Task: estimate the RPBE + defect scattering theory result for Pt at the Ta position (Pt_Ta) in TaSi2 (space group P6222, No. 180) (remark: not checked against measurements).
Answer: orientationally averaged specific residual resistivity (dilute limit) 84.1 μΩ cm per at.%

Q: What does HSE give for K migration by the interstitial mechanism in monoclinic HfO2 (space group P21/c) (path: the lowest for long-range travel along one line, charge +1) (remark: a rival form or path lies close; not checked against measurements)?
A: The migration volume (positive if pressure raises the barrier) is 8.4 Å³, the rate of change of the diffusion barrier with equibiaxial tensile strain in the (001) plane is -118 meV/% and the strain coefficient of the migration energy under uniaxial tension along [100] is -83 meV/%.

Q: What does LAK on r2SCAN geometries give for an In atom (bonded to 5 O; 1.83 Å from the defect) at an O vacancy (charge +2; the missing O was bonded to 3 In and 1 Zn; nearest metals In at 1.8 Å, Zn at 2.2 Å, In at 2.4 Å, In at 2.6 Å and Zn at 3.3 Å) in a-InGaZnO4 (cooling rate 270 K/ps) (remark: such values missed their lab check, which had only other elements; a learned potential made the glass; includes a lasting rearrangement of the glass)?
A: The ¹¹⁵In NMR quadrupolar coupling parameter C_Q is 213 MHz.

Q: What does PBE0-D3(BJ)//ωB97X-D3(BJ) give for gaseous TiCp(OMe)2 (name: (cyclopentadienyl)dimethoxotitanium) (remark: not checked against measurements; a ground state's spin is unsure; more diffuse functions might bind the anion more; the ion is at best metastable)?
A: The adiabatic electron affinity (EA_a) is -0.17 eV and the vertical detachment energy (VDE) of the anion is -0.05 eV.

Q: What does LAK on r2SCAN geometries give for an O atom (of a hydroxyl; neighbours Ga at 1.86 Å (which has 5 O), Zn at 2.17 Å (4 O), Zn at 2.28 Å (4 O); H at 0.993 Å; 0.99 Å from the defect) at interstitial H (charge -1; as a hydroxyl; nearest metals Ga at 2.4 Å, Zn at 2.5 Å, Zn at 2.5 Å, Zn at 2.6 Å and Zn at 3.0 Å) in gallium zinc oxide (amorphous, 1 Ga per 2 Zn) (remark: such values missed their lab check; a learned potential made the glass; it may ionize in a larger cell; metals trap two of the electrons, and in HSE06 such forms are almost never as stable as charge +1)?
A: The ¹⁷O quadrupolar coupling constant C_Q is 6.09 MHz and the electric-field-gradient (EFG) asymmetry η is 0.76.

Task: estimate the HSE result for hydrogen interstitial defect in amorphous In-Ga-Zn oxide of metal composition In:Ga:Zn = 4:1:1 (174-atom sample no. 3) (remark: a learned potential made the glass; not checked against measurements; the RPA puts such levels lower in energy).
Answer: depth of the (+1/-1) level below the conduction band edge with each charge state at its most stable site and only the hydride counted at -1 -0.96 eV and trap depth below E_C of the (+1/-1) level, with the energetically preferred site taken for each charge -0.80 eV

Q: What does HSE06-D3(BJ)//r2SCAN+rVV10 with a CCSD(T) cluster correction give for the etch step (*O)3SiH + HF(g) + NH3(g) → (*O)3SiF + H2(g) + NH3(g) (HF replacing H, with NH3 as the proton's relay) on α-cristobalite SiO2(101) with 4.9 Si-H per nm² (1.63 nm² cell) (remark: r2SCAN+rVV10 missed its lab check on barriers; a higher saddle may lie on the way; the saddle covers only a later part of the step)?
A: The E_act (adsorbed reactants → TS) is 0.84 eV and the E(TS) − E(separated reactants) is 0.05 eV.

Q: What does r²SCAN give for a complex of a C vacancy and Mg at the Si position (V_C–Mg_Si) in 4H-SiC (space group P63mc, No. 186) (on the hexagonal site of C and the quasi-cubic site of Si, net spin 0 μB at charge 0 and 1 μB at charge -1)?
A: The generalised configuration coordinate offset ΔQ between the 0 and -1 charge states is 1.32 amu^½ Å and the maximum atomic displacement between charge states 0 and -1 is 0.13 angstrom.

Task: estimate the r²SCAN result for an O atom (neighbours Ga at 1.86 Å (which has 4 O), Zn at 1.95 Å (3 O), In at 2.10 Å (5 O); 2.91 Å from the defect) at an O vacancy (charge +1; the missing O was bonded to 2 Ga and 1 Zn; nearest metals Ga at 1.9 Å, Zn at 1.9 Å, Ga at 1.9 Å, Ga at 3.1 Å and Ga at 3.3 Å) in amorphous indium gallium zinc oxide with an atomic ratio of In:Ga:Zn = 1:2:1 (remark: not checked against measurements; a learned potential made the glass; the structure isn't a minimum in HSE06; this form is never the stable one in HSE06).
Answer: isotropic hyperfine interaction constant of the ¹⁷O nucleus -20.6 MHz, smallest-magnitude ¹⁷O A-tensor principal component -14.3 MHz, ¹⁷O HFC tensor principal value of intermediate magnitude -14.5 MHz and ¹⁷O HFC tensor principal value of greatest magnitude -33.1 MHz

Task: estimate the CCSD(T)//ωB97X-D3(BJ) result for the gas-phase dissociative ionization e⁻ + BCl2Br → BClBr⁺ + Cl + 2 e⁻ (remark: not checked against measurements).
Answer: thermodynamic energy threshold E_thr at 0 K 12.24 eV

Task: estimate the rev-vdW-DF2//r2SCAN+rVV10 result for Zr(NEtMe)4 adsorbed on amorphous Al2O3 with 7.2 F per nm² (coverage 0.45 per nm², intact) (remark: not checked against measurements; one small patch, and a learned potential made the glass; the surface is metastable, as it has a lower form).
Answer: ΔE_ads (negative means binding) -2.26 eV

Q: What does r2SCAN+rVV10 give for individual Cu atom on a free-standing 1H-WS2 membrane with a defect cut from its upper face by removing one W and three S atoms bonded to it (where it lands from above)?
A: The q_Bader(Cu) is 0.37 e, the m_Hirshfeld(Cu) is 0.03 μ_B, the net spin magnetization is 1 μ_B, the minimum Cu–S distance is 2.17 angstrom and the minimum Cu–W distance is 2.72 angstrom.

Task: estimate the RPBE//rev-vdW-DF2 result for the reaction MoH2Cp2* + H* → MoH2(Cp)* + CpH* on Mo(110) precovered with 4.6 H per nm² (1.75 nm² cell) (remark: the barrier may be too low, as DFT didn't follow the whole path; DFT didn't follow the whole path).
Answer: barrier height from the separately adsorbed reactants 1.11 eV

Task: estimate the LDA result for polar orthorhombic (Pca21) Hf0.5Zr0.5O2 with Gd on 12.5% of the cation sites, Ge on 6.25% of the cation sites and compensating vacancies on 3.12% of the O sites (stress-free, one quasi-random Hf13Zr13Gd4Ge2O62 cell).
Answer: ε_r^S (static, mean) 24.1, static dielectric tensor component ε_11 at fixed strain, with 1 along the long axis a 21.2, ε_22(0), electronic plus ionic, at fixed strain 25.0 and static relative permittivity ε_r along the polar c-axis at constant strain 26.1

Task: estimate the transition-state theory on rev-vdW-DF2//r2SCAN+rVV10 result for the etch step CH2F2(g) → CH2F (on 1 O and 1 Zn) + F (on 1 Zn) (CH2F2 breaking its C-F bond) on bare wurtzite ZnO(10-10) (1.34 nm² cell) (remark: not checked against measurements).
Answer: log10 of the forward rate per vacant site (s⁻¹) from the gas at a reactant partial pressure of 1 Torr and 25 °C -12.9, log10 of the forward rate per vacant site (s⁻¹) from the gas at a reactant partial pressure of 1 Torr and 250 °C -6.5, log10 of the forward rate per vacant site (s⁻¹) from the gas at a reactant partial pressure of 1 Torr and 600 °C -2.9, log10 of the forward rate constant (s⁻¹) at 25 °C, starting from the adsorbed reactant -9.6, log10 of the forward rate constant (s⁻¹) at 250 °C, starting from the adsorbed reactant 0.1 and log10 of the forward rate constant (s⁻¹) at 600 °C, starting from the adsorbed reactant 5.2

Task: estimate the scalar-relativistic r2SCAN result for an isolated pair of neutral He and Rh atoms (lowest electronic state found, relative to the separate atoms) (remark: not checked against measurements).
Answer: interatomic potential energy U(r) at r = 0.3 Å 799.7 eV, interatomic potential energy U(r) at r = 0.35 Å 557.7 eV, interatomic potential energy U(r) at r = 0.4 Å 393.9 eV, interatomic potential energy U(r) at r = 0.45 Å 282.0 eV, interatomic potential energy U(r) at r = 0.5 Å 205.0 eV and interatomic potential energy U(r) at r = 0.6 Å 113.3 eV

Task: estimate the PBE0-D3(BJ) result for the gas-phase reaction B(NH2)2(NMe2) → B(NH2)(NMe2) + NH2.
Answer: B-L bond length in the reactant (L = leaving ligand, bound through N) 1.430 angstrom, total WMBO to the leaving ligand 1.15, relaxed force constant of the bond that breaks 501 N/m, Q_Bader(L), L = leaving ligand, reactant geometry -0.76 e and bond snapping energy (electronic, unrelaxed fragments) 534 kJ/mol

Task: estimate the transition-state theory on r2SCAN+rVV10 result for the reaction Si-O + H2O → Si-OH + H-O of one molecule with one Si-O bond in non-crystalline Si2N2O (at one 1.64 Å bond picked as typical, with the attacked Si bonded to 1 O and 3 N, and the leaving O to 2 Si at an angle of 128° to the bond) (remark: not checked against measurements; a learned potential made the glass; the attacked bond doesn't fully break; no tunnelling or back reaction).
Answer: log10 of the attempt frequency in s⁻¹ at 25 °C, including the zero-point energy factor 12.5, log10 rate coefficient (s⁻¹, molecule already at the bond, 400 °C) -7.1, log10(r/s⁻¹) for the per-bond rate r at 400 °C and an equilibrium gas pressure of 1 bar -13.3, log10 of the attempt frequency in s⁻¹ at 400 °C, including the zero-point energy factor 12.0, log10 rate coefficient (s⁻¹, molecule already at the bond, 900 °C) 0.8 and log10(r/s⁻¹) for the per-bond rate r at 900 °C and an equilibrium gas pressure of 1 bar -5.6

Task: estimate the LDA result for AbA/CaC/AcA/CaC/AbA-stacked 5-layer WS2 (sites lettered from the bottom, anions in capitals) (remark: not checked against measurements).
Answer: valence band edge E_v relative to the vacuum above the top surface -5.360 eV and vacuum-aligned CBM (top-side vacuum reference) -4.420 eV

Task: estimate the r2SCAN+rVV10 result for O-adsorbed RuAl(110) (θ = 8.0 O/nm², initially adsorbate-free surface) (1.00 nm² cell) (remark: a rebuilt layer, which a real surface needn't reach; r2SCAN+rVV10's magnetism here may be an artefact).
Answer: average Bader atomic charge before the modification, for lifted surface Al bonded to 3 of the added O 1.72 e, mean q_Bader(Al) after modification, lifted surface Al bonded to 3 added O atoms 2.46 e, Al–Ru bond length before modification, averaged over the intact back bonds of raised surface Al bonded to 3 added O 2.578 angstrom and average length of the intact Al–Ru back bonds after surface modification (lifted surface Al bonded to 3 added O) 2.759 angstrom

Q: What does r²SCAN give for Pca2₁ ZrO2 with 6.25% Y on cation sites, compensated by vacancies on 1.56% of O sites ((001) film at 0% biaxial strain, one quasi-random Zr30Y2O63 cell, uniform polarization reversal with oxygen crossing the cation planes, through Pbcm) (remark: not checked against measurements)?
A: The switching barrier E_b is 147.5 meV per formula unit, the energy offset of the reversed-polarization state from the starting state, without dopant migration is 2.6 meV per formula unit and the spontaneous polarization P_s (half the switched charge along c) is 67.9 μC/cm².

Q: What does RPBE on r2SCAN+rVV10 geometries give for a short-circuited Mo(110)/Hf0.5Zr0.5O2(001)/Mo(110) capacitor with a polar Pca2_1 film (8 cation planes thick, ordered alloy, bcc Mo strained to fit the film, abrupt single-domain model, polarization counted from cubic fluorite, with 1/6 O removed for each outermost cation at its top interface, polarized away from the top interface) (remark: not checked against measurements)?
A: The out-of-plane electric field E_z inside the film (negative if antiparallel to P) is -1.4 MV/cm.

Q: What does HSE06 on r2SCAN geometries give for an O atom (bonded to 2 In, 1 Ga and 1 Zn; 3.64 Å from the defect) at interstitial H (charge +1; as a hydroxyl; nearest metals Ga at 2.4 Å, Ga at 2.5 Å, Ga at 2.8 Å, Ga at 2.8 Å and In at 3.2 Å) in amorphous In-Ga-Zn oxide (In:Ga:Zn = 2:3:1) (remark: such values missed their lab check; a learned potential made the glass)?
A: The ¹⁷O quadrupolar coupling constant C_Q is 3.43 MHz.

Task: estimate the r2SCAN-D4//ωB97X-D3(BJ) result for the gas-phase dissociative electron attachment e⁻ + WO2H(OiPr) → W(O)H(OiPr) + O⁻ (remark: not checked against measurements).
Answer: thermodynamic energy threshold E_thr at 0 K 6.15 eV

Task: estimate the r2SCAN+rVV10 result for a neutral Sb atom on Si's site in biaxially strained H-passivated Si(001)-2×1 (ε = −3.0%) (2.22 nm² cell) (remark: this method missed its lab check; a state is metallic, and so sensitive to the k-mesh).
Answer: segregation energy from the ninth atomic layer to the top atomic layer (negative if favourable) 0.32 eV, segregation energy from the ninth atomic layer to the second atomic layer (negative if favourable) 0.02 eV, segregation energy from the ninth atomic layer to the third atomic layer (between the dimer rows) (negative if favourable) 0.02 eV, segregation energy from the ninth atomic layer to the third atomic layer (under a dimer row) (negative if favourable) 0.08 eV, segregation energy from the ninth atomic layer to the fourth atomic layer (between the dimer rows) (negative if favourable) -0.06 eV and segregation energy from the ninth atomic layer to the fourth atomic layer (under a dimer row) (negative if favourable) 0.14 eV

Task: estimate the ωB97M-V//PBE0-D3(BJ) result for the gas-phase reaction SbMe2Cl → SbMe2 + Cl.
Answer: enthalpy of bond dissociation at 298 K 348.1 kJ/mol, reaction Gibbs free energy at 298 K and 1 bar 310 kJ/mol, reaction Gibbs free energy at 500 K and 1 bar 284 kJ/mol and reaction Gibbs free energy at 700 K and 1 bar 258 kJ/mol

Task: estimate the HSE06-D3(BJ)//r2SCAN+rVV10 with a ωB97M-V cluster correction result for the etch step (*Ge)(*GeH)2GeH + H2O(g) → (*GeH)2GeH(OH) + *GeH (H2O breaking the Ge-Ge back bond) on H/Ge(110) at a coverage of one H on every top-layer Ge atom (1.36 nm² cell) (remark: r2SCAN+rVV10 missed its lab check on barriers; a higher saddle may lie on the way; the saddle covers only a later part of the step; the saddle covers only part of the step).
Answer: activation energy of the reverse reaction 0.86 eV

Task: estimate the r2SCAN on HSE06 geometries result for a complex of a substitutional Zn atom and a substitutional Sb atom (Zn_Si–Sb_Si) in diamond cubic Si (charge 0, spin 1/2, about Cs symmetry, nucleus: Sb with 3 Si at 2.54 Å and 1 Zn at 2.57 Å, part of the defect, 3.91 Å from the atom with the most spin) (remark: probably depends on the cell's size; the isotropic part lacks core polarization; in a test radical the isotropic part was over 25% off the all-electron value).
Answer: A_iso(¹²¹Sb) -32.3 MHz and axial component (A∥ − A_iso)/2 of the antimony-121 hyperfine tensor 5.23 MHz

Task: estimate the rev-vdW-DF2 result for CO on CO-precovered Rh(111) (precoverage 6.0 nm⁻²) (1.01 nm² cell).
Answer: net QTAIM charge on the adsorbate -0.05 e, change in surface work function after adsorption 0.00 eV and highest-frequency harmonic mode of the adsorbate 2025 cm⁻¹

Task: estimate the r2SCAN+rVV10 result for the reaction [C6H7N]* + Ru(tmm)(CO)3 → [C6H7N]Ru(tmm)(CO)2* + CO (Ru(tmm)(CO)3 = tricarbonyl(trimethylenemethane)ruthenium) at a full inhibitor layer of aniline (bound by aniline → aniline*; 1.8 per nm²) on clean platinum (111) surface (1.67 nm² cell) (remark: not checked against measurements; the separated products may be too high).
Answer: reaction energy including product desorption, relative to the separated reactants 0.49 eV

Q: What does scalar-relativistic LDA give for an isolated neutral Fe–Ag atom pair (lowest electronic state found, relative to the separate atoms) (remark: not checked against measurements)?
A: The interatomic potential energy U(r) at r = 0.3 Å is 7829.3 eV, the interatomic potential energy U(r) at r = 0.35 Å is 5259.9 eV, the interatomic potential energy U(r) at r = 0.4 Å is 3655.3 eV, the interatomic potential energy U(r) at r = 0.45 Å is 2622.5 eV, the interatomic potential energy U(r) at r = 0.5 Å is 1930.9 eV and the interatomic potential energy U(r) at r = 0.6 Å is 1026.4 eV.

Task: estimate the ωB97M-V//ωB97X-D3(BJ) result for the gas-phase dissociative ionization e⁻ + Nb(NtBu)(OH)3 → Nb(OH)3 + NtBu⁺ (rearranged) + 2 e⁻ (remark: not checked against measurements; a ground state's spin is unsure).
Answer: thermodynamic energy threshold E_thr at 0 K 11.48 eV